strontium rhodium gallium antimonide (Sr2Rh4GaSb3) (P-4m2, no. 115) was studied in r2SCAN meta-GGA, where its Re(ε) at 633 nm equals -3.3 and its imaginary part of the dielectric function at 633 nm equals 12.
copper gallium phosphide (Cu4GaP10) (R3m, no. 160) was studied in r2SCAN meta-GGA, where its Re(ε) at 633 nm equals 17 and its imaginary part of the dielectric function at 633 nm equals 6.3.
Within r2SCAN meta-GGA, chromium manganese aluminum carbide (CrMnAlC) (P-3m1, no. 164) is found to have a Re(ε) at 633 nm of 9.2 and an imaginary part of the dielectric function at 633 nm of 20.
Within r2SCAN meta-GGA, barium rhodium phosphide (BaRh5P3) (Cmcm, no. 63) is found to have a Re(ε) at 633 nm of 3.7 and an imaginary part of the dielectric function at 633 nm of 23.
Tb4CoCd intermetallic (F-43m, no. 216) was studied in r2SCAN meta-GGA, where its Re(ε) at 633 nm equals 0.75 and its imaginary part of the dielectric function at 633 nm equals 19.
YZn9In2 intermetallic (R-3m, no. 166) was studied in r2SCAN meta-GGA, where its Re(ε) at 633 nm equals -20 and its imaginary part of the dielectric function at 633 nm equals 34.
Rh2IrZn9 intermetallic (P-1, no. 2) was studied in r2SCAN meta-GGA, where its Re(ε) at 633 nm equals -2.4 and its imaginary part of the dielectric function at 633 nm equals 18.
ordered CaCu2Ge0.5Si0.5 (P-3m1, no. 164) was studied in r2SCAN meta-GGA, where its Re(ε) at 633 nm equals -6.7 and its imaginary part of the dielectric function at 633 nm equals 12.